Simulation summary

Al3BSb4 in Amm2, no. 38 by r²SCAN -> crystallographic density D_x 4.522 g/cm³, average nearest-neighbor distance 2.492 Å, a-axis length 4.196 Å, lattice parameter b 8.446 Å, c-axis lattice parameter 11.99 Å, Sb-site bond distance averaged over the first neighbor shell 2.548 Å
WRu3Al2 in P4/mmm, no. 123, +2% biaxial strain parallel to (100) by PET-OMat-S (machine-learned potential) -> mean in-plane normal stress in the tension-positive convention 6.318 GPa
barium carbonate in Ama2, no. 40 by SevenNet-l3i5 (machine-learned potential) -> E_form -2.23 eV per atom [observed: BaCO3 (witherite, Pnma): formation enthalpy -291.3 kcal/mol (single crystal, 298 K)]
Co4Al3Si in Im-3m by PET-OMat-S (machine-learned potential) -> Voigt–Reuss–Hill shear modulus 79.81 GPa, Hill-averaged Young's modulus 209.6 GPa, maximum phonon frequency at Γ (simulation cell) 396.9 cm^-1, energy relative to the composition-weighted average of CoSi and CoAl in their Pm-3m forms -31.40 meV/atom, isotropic Poisson ratio (VRH) 0.313, polycrystalline longitudinal sound velocity 6.809 km/s